DFT results

| Compound | Case | Method | Paramagnetic DFT+DMFT gap [eV] | Largest screened local moment along one axis from paramagnetic DMFT [μB] | Largest single-axis instantaneous local moment from dynamical mean-field theory [μB] |
|---|---|---|---|---|---|
| magnesiocoulsonite (MgV2O4) | double counting: following, kelvin: 600 | PBEsol+DMFT at 600 K, paramagnetic | 0.4 | 1.9 | 2.14 |